With DD-PBE0 on HSE06 geometries, we obtain for a cadmium-on-gallium substitution paired with an indium-on-gallium substitution in hexagonal gallium mononitride (charge 0, spin 1/2, about Cs symmetry, nucleus: Ga with 4 N at 1.93 to 1.95 Å, 1.95 Å from the atom with the most spin, mean of 2 alike) (remark: the isotropic part lacks core polarization) a ⁶⁹Ga isotropic hyperfine coupling of -75.2 MHz and a b(⁶⁹Ga) (axial hf term, A∥ = a + 2b) of 1.43 MHz.
With PBEsol on HSE06 geometries, we obtain for Ca on Ga's site next to Cl on O's site in beta-Ga2O3 (C2/m) (charge +2, spin 1, on the Ga site with 4 O at a mean 1.84 Å and the O site with 3 Ga at a mean 1.91 Å, about C1 symmetry, nucleus: Ga with 4 O at 1.81 to 1.89 Å, 1.89 Å from the atom with the most spin) (remark: the isotropic part lacks core polarization) a ⁶⁹Ga isotropic hyperfine coupling of -25.3 MHz and a b(⁶⁹Ga) (axial hf term, A∥ = a + 2b) of -0.81 MHz.